DFT results

| Formula | Case | Functional | Remark | Transition-state energy relative to the gas-phase reactant [eV] |
|---|---|---|---|---|
| CH₃CH₂OH* → CH₃CH₂O* + H* on Mo(110) precovered with 1.7 C₆H₆/nm² | simulation cell of 1.75 nm² in the surface plane | rev-vdW-DF2 | this method missed its lab check on clean surfaces' barriers; any barrier to entering the layer is left out | -0.63 |
| CH₃OH* → CH₃O* + H* on Ru(10-15) precovered with 8.9 CO/nm² | simulation cell of 1.35 nm² in the surface plane | RPBE//rev-vdW-DF2 | the layer rearranges into a higher form than its reference, and a lower one may exist; the search may have missed a lower arrangement of the layer; any barrier to entering the layer is left out | 0.88 |